Within LDA on r2SCAN+rVV10 geometries, a shorted capacitor of wurtzite Al0.67Sc0.33N (0001) between Ti-ended TiN(111) electrodes (8 cation planes thick, ordered alloy with zigzag chains of the rarer cation, rock-salt TiN strained to fit the film, abrupt single-domain model, polarized from bottom to top, with one added N atom in the layer of cation plane 7 from the bottom, one per 55 Å², neutral cell) (remark: not checked against measurements; the electrode is strained by up to 5.6%; the defect may be spread over several sites) is found to have a ΔEf(added N), N₂ reference at 0 K, uncorrected of 1.45 eV.

Within LDA on r2SCAN+rVV10 geometries, (0001)-oriented wurtzite Al₀.₆₇Sc₀.₃₃N between shorted (111)-oriented platinum electrodes (8 cation planes thick, ordered alloy with zigzag chains of the rarer cation, fcc Pt strained to fit the film, abrupt single-domain model, polarized from bottom to top, with one added N atom in the layer of cation plane 3 from the bottom, one per 55 Å², neutral cell) (remark: not checked against measurements) is found to have a ΔEf(added N), N₂ reference at 0 K, uncorrected of 2.37 eV.